MACE-MPA-0 (machine-learned potential) gives the neutral H_i defect in Co2TaSc in P4/mmm (32-atom supercell, referenced to the pure elements) an energy of formation of -0.7 eV.

PBEsol gives the neutral Sn_Se defect (site 4 of 4) in SnPb4Se4Te in Cm (30-atom supercell, referenced to the pure elements) an energy of formation of 2.1 eV.

PBE gives the neutral V_O defect in NiMgO2 in R-3m (28-atom supercell, referenced to the pure elements) an energy of formation of 3.9 eV.

MACE-MPA-0+D3(BJ) (machine-learned potential) gives the neutral V_K defect in Sn2RbKO3 in R-3m (28-atom supercell, referenced to the pure elements) an energy of formation of 2.1 eV.

PBE+D3(BJ) gives the neutral Te_i defect in antifluorite Na2Te (24-atom supercell, Te-rich conditions) (remark: doubtful: it includes the strain energy of another functional's geometry) an energy of formation of 1.1 eV.

r2SCAN predicts that the neutral V_Si defect (8-fold site) in NiPdSi2 in P21/m (32-atom supercell, referenced to the pure elements) (remark: doubtful: it includes the strain energy of another functional's geometry) has an energy of formation of 1.2 eV.

r²SCAN+D3(BJ) gives the neutral V_O defect (site 3 of 3) in SiO2 in Ima2 (36-atom supercell, Si-rich conditions) (remark: doubtful: it includes the strain energy of another functional's geometry) an energy of formation of 1.3 eV.

PET-OMat-S (machine-learned potential) gives the neutral Ti_Nb defect in NbTiSi4 in F222 (36-atom supercell, referenced to the pure elements) an energy of formation of 0.0 eV.

r²SCAN+D4 predicts that the neutral Ag_i defect in AlAg in R-3m (32-atom supercell, Ag-rich conditions) (remark: doubtful: it includes the strain energy of another functional's geometry) has an energy of formation of 2.7 eV.

r2SCAN gives a neutral In-on-Ge antisite in a sheet of GeIn2Te4 (28-atom cell, from the pure elements) (remark: doubtful: the cell's symmetry or starting geometry may have kept it from a lower structure) an energy of formation of -0.9 eV.

PBEsol gives a neutral Rh vacancy in LiRh2Si2 in P4/mbm (30-atom cell, from the pure elements) (remark: doubtful: it includes the strain energy of another functional's geometry) an energy of formation of 2.5 eV.

MACE-MPA-0 (machine-learned potential) gives the neutral V_Ag defect in Al2CuAg in P2/m (32-atom supercell, referenced to the pure elements) an energy of formation of 0.5 eV.

SCAN predicts that the neutral Sn_Pt defect in PtSnS4 in Imma (24-atom supercell, referenced to the pure elements) (remark: doubtful: it includes the strain energy of another functional's geometry) has an energy of formation of 0.2 eV.

RPBE+D3 gives the neutral V_Se defect (site 2 of 3) in ordered GaSe0.75S0.25 in P3m1 (biaxially strained by +2% in the (0001) plane, supercell of 32 atoms, pure-element chemical potentials) (remark: doubtful: it includes the strain energy of another functional's geometry) an energy of formation of 2.9 eV.

PBEsol gives the neutral V_Zr defect in ZrSrN2 in R-3m (28-atom supercell, referenced to the pure elements) (remark: doubtful: it includes the strain energy of another functional's geometry) an energy of formation of 11.2 eV.

PBE gives the neutral Li_i defect in β-GaInO3 (30-atom supercell, referenced to the pure elements) an energy of formation of -0.8 eV.

MACE-MPA-0 (machine-learned potential) predicts that the neutral Vac_Se defect in VMoS2Se2 in P-6m2 (24-atom supercell, referenced to the pure elements) (remark: doubtful: it includes the strain energy of another functional's geometry) has an energy of formation of 1.9 eV.

PBEsol gives the neutral V_Al defect in L12 Fe3Al (32-atom supercell, Fe-rich conditions) an energy of formation of 2.7 eV.

PBE gives the neutral V_Ni defect in NiCdO2 in R-3m (28-atom supercell, referenced to the pure elements) (remark: doubtful: it includes the strain energy of another functional's geometry) an energy of formation of 1.1 eV.

PET-OMAD-S (machine-learned potential) predicts that the neutral V_Se defect (6-fold site) in Bi3Se4 in R-3m (28-atom supercell, Bi-rich conditions) (remark: doubtful: it includes the strain energy of another functional's geometry) has an energy of formation of 0.0 eV.

PBEsol predicts that the neutral V_In defect in AlGaIn2O6 in P-6m2 (30-atom supercell, referenced to the pure elements) has an energy of formation of 9.0 eV.

vdW-DF-cx predicts that the neutral V_Ge defect in Ge2CO2 in I-4m2 (25-atom supercell, referenced to the pure elements) (remark: doubtful: it includes the strain energy of another functional's geometry) has an energy of formation of 7.6 eV.

PBEsol predicts that the neutral Fe_Co defect in Ni3Co3FeMn in R-3m (32-atom supercell, referenced to the pure elements) has an energy of formation of 0.2 eV.

r2SCAN gives the neutral Li_i defect in ferroelectric NbLiO3 (40-atom supercell, referenced to the pure elements) an energy of formation of -0.6 eV.

PBE predicts that the neutral Vac_Ti defect (site 1 of 3) in VTi3O8 in Pm (24-atom supercell, referenced to the pure elements) has an energy of formation of 11.7 eV.

rev-vdW-DF2 gives the neutral V_Ni defect in melonite (NiTe2) (27-atom supercell, Ni-rich conditions) an energy of formation of 1.2 eV.

LDA predicts that the neutral V_Se defect in AgCs5Se3 in P31m (27-atom supercell, referenced to the pure elements) (remark: doubtful: it includes the strain energy of another functional's geometry) has an energy of formation of 2.8 eV.

PBEsol gives the neutral Si_Zn defect (site 2 of 2) in ZnSiO3 in Cm (30-atom supercell, referenced to the pure elements) an energy of formation of -1.3 eV.

PBEsol gives a neutral N vacancy in Hf4C3N in Pm-3m (32-atom cell, from the pure elements) an energy of formation of 4.2 eV.

PBEsol gives a neutral C-on-Si antisite in TiSiC2 in P3m1 (36-atom cell, from the pure elements) an energy of formation of 4.6 eV.

MACE-MPA-0 (machine-learned potential) predicts that the neutral V_Al defect (site 3 of 4) in Al5Ti3 in Pmmm (32-atom supercell, Al-rich conditions) has an energy of formation of 1.6 eV.

LAK predicts that the neutral H_i defect in ordered Ge1.5Si1.5N4 in R3 (28-atom supercell, referenced to the pure elements) (remark: doubtful: it includes the strain energy of another functional's geometry) has an energy of formation of 3.4 eV.